First-principles data

1. ScNb<sub>2</sub>Si<sub>2</sub> [P4/mbm]: r2SCAN meta-GGA elastic constant (C11) 333 GPa, elastic constant (C12) 68.7 GPa, elastic constant (C13) 97.3 GPa, elastic constant (C33) 292 GPa, elastic constant (C44) 134 GPa, elastic constant (C66) 117 GPa
2. YPtZn [Cmcm]: r2SCAN meta-GGA states at the Fermi level 0.46 per eV per atom
3. YMg<sub>3</sub>Pd [P2<sub>1</sub>/m]: r2SCAN meta-GGA mean Bader charge (Y) 1.50 e, mean Bader charge (Mg) 0.71 e, mean Bader charge (Pd) -3.65 e
4. KPrGeSe<sub>4</sub> [P2<sub>1</sub>]: r2SCAN+rVV10 shear modulus 14.1 GPa, Young's modulus 35.4 GPa, Poisson ratio 0.26, density 4.62 g/cm³, hydrostatic bulk modulus 23.5 GPa, universal anisotropy index 0.70